{"compound": "VClBr3", "space_group": "Pmn21, #31", "method": "LDA", "DOS near EF (about ±0.2 eV) [states/eV per atom]": 0.957, "spin polarization P close to the Fermi level [%]": 100, "largest local spin magnetic moment μ_spin [μB]": 1.041}
{"compound": "Mg2Sc2Nb", "space_group": "I4/mmm, #139", "method": "r2SCAN", "DOS near EF (about ±0.2 eV) [states/eV per atom]": 0.879}